Task: estimate the HSE06 hybrid DFT result for carbon substituting for silicon next to fluorine substituting for oxygen in α-quartz SiO₂ (space group P3₂21) (lowest-energy configuration for each charge state) (remark: the supercell may bias an open shell's anisotropy; depends on the cell's size; its two charges lie on unlike sites or axes; not checked against measurements).
Answer: transition level above the valence band top at a hydrostatic volume change of -1.5% (0/-1) 6.577 eV, transition level above the valence band top at a hydrostatic volume change of +1.5% (0/-1) 6.779 eV, transition level above the valence band top at -2% biaxial strain in the (001) plane (0/-1) 6.422 eV, transition level above the valence band top at -1% strain under uniaxial stress along [100] in the most favourable orientation (0/-1) 6.574 eV and transition level above the valence band top at +1% strain under uniaxial stress along [100] in the most favourable orientation (0/-1) 6.690 eV